Computed values

When YLuH2ClI3 (P3m1) (1 + 1 superlattice) is calculated with r²SCAN+D3(BJ), the average volume per atom is 24 Å³/atom.

We ran DFT-PBEsol on Au6CuPdIn2 (P3m1, no. 156) ((1+1) SL) and found that its formation energy is 0.0 eV/atom.

When YGaSi2 (P4/mmm, no. 123) is calculated with DFT-r2SCAN, the formation energy is -0.3 eV/atom.

We ran DFT-r2SCAN on Sb3S2 (R-3m) and found that its density is 5.424 g/cc, its average distance from each atom to its closest neighbor is 2.794 Å, its cell parameter a is 4.027 Å, its length of lattice vector c is 28.08 Å and its average bond length from S to its 6 closest atoms is 3.041 Å.

When MgCdTeSe (P4/mmm, no. 123) ((1+1) SL) is calculated with DFT-r2SCAN, the formation energy is -0.8 eV/atom.

We ran DFT-r2SCAN on HfBi2 (P4/nmm) and found that its average volume per atom is 27 Å³/atom.

We ran DFT-r2SCAN on Yb2PdPtSb2 (P-4m2, no. 115) ((1+1) SL) (remark: doubtful) and found that its density of states within about 0.4 eV of the Fermi energy is 5.386 states/eV per atom.

When In2SeS (P4/mmm, no. 123) ((1+1) SL) is calculated with SG4, the average volume per atom is 23 Å³/atom.

When CuF2 (P42/mnm) is calculated with TPSS, the net magnetic moment μ is 0.3 μ_B/atom.

When Mn10FeCo (Cmmm, no. 65) ((1+1) SL) is calculated with DFT-PBEsol (remark: doubtful), the incompressibility is 206 GPa.

We ran DFT-HSE06 on Ti2CoAl2 (I4mm, no. 107) and found that its density of states within about 0.4 eV of the Fermi energy is 0.461 states/eV per atom.

We ran DFT-r2SCAN on CVMo (P3m1, no. 156) ((1+1) SL) and found that its density is 7.551 g/cc, its average distance from each atom to its closest neighbor is 2.054 Å, its cell parameter a is 2.973 Å, its length of lattice vector c is 4.565 Å, its average bond length from V to its 3 closest atoms is 2.024 Å and its average bond length from Mo to its 3 closest atoms is 2.114 Å.

When CdHgSe2 (P4/nmm, no. 129) ((4+4) SL) is calculated with DFT-PBEsol, the average volume per atom is 23 Å³/atom.

We ran DFT-r2SCAN on BaAu2Ga2 (P4/nmm, no. 129) and found that its power reflection coefficient at 589 nm is 66.89 %, its real part of the complex refractive index at 589 nm is 2.131, its extinction coefficient k at 589 nm is 3.993, its real part of the complex refractive index at 193 nm is 1.156 and its extinction coefficient k at 193 nm is 1.909.

When Ag2Au (P-3m1, no. 164) is calculated with RPA@r²SCAN, the formation energy is 0.0 eV/atom.

When L1₁-ordered PtCu is calculated with WC, the density of states within about 0.4 eV of the Fermi energy is 0.531 states/eV per atom.